Si3N4 on polar-face Al0.25Ga0.75N, Ga atom (bonded to 3 N at 1.87 to 2.10 Å and 1 Si at 2.47 Å; 1.8 Å from the defect's centre; 1.1 Å into the Al0.25Ga0.75N from the interface at the N face (000-1) of Al0.25Ga0.75N) at an N vacancy (charge -1; 0.8 Å into the Al0.25Ga0.75N from the interface at the N face (000-1) of Al0.25Ga0.75N) in a stack by HSE (remark: one small model of the interface) → intrinsic-atomic-orbital (IAO) charge of Ga (ground state) 0.56 e